Simulation summary

Sn-doped monoclinic Hf0.5Zr0.5O2 (P21/c) with 6.25% of cation sites substituted, 0% biaxial strain relative to the polar phase's (001) plane, lowest-energy orientation for this phase, one Hf15Zr15Sn2O64 SQS cell; r2SCAN+rVV10 (remark: not checked against measurements); direction-averaged clamped-strain static permittivity 18.4; ε_⊥ at constant strain (long axis ∥ film normal, twofold axis in the film plane) 15.4; average high-frequency dielectric constant ε_∞ 4.75; minimum principal value of the static relative permittivity tensor at fixed strain 15.1; intermediate principal clamped static permittivity ε^S 19.6; largest principal static dielectric constant at fixed strain 20.4